Calculated properties

crystal & system & theory & remark & preferred charge state for a Fermi level at the Ge valence-band edge [e] & equilibrium charge state at E$_F$ = E$_C$ in Ge [e] \\
\hline
interstitial H near the interface of SiO2 on Ge(001) & 4.2 Å into the Ge from interface 2, bonded to 2 Ge at charge +1, bonded to 1 Ge at charge -1 & hybrid DFT (HSE06) & one site in one model; shallow levels aren't counted; its depth differs with its charge & 1 & -1 \\
a Ge vacancy near the interface of pseudomorphic Ge on Si(001) & 3.6 Å into the Ge from interface 1, at a site bonded to 4 Ge & HISS & one site in one model; shallow levels aren't counted & 0.00 & -2 \\
Ge DB (three Ge back bonds) with the DB atom replaced by B near the Al$_2$O$_3$/Ge(001) interface & at a depth of 0.5 Å in Ge, measured from interface 2 between its lower (001) face and Al$_2$O$_3$ & TASK & one site in one model; shallow levels aren't counted & 0.00 & -1 \\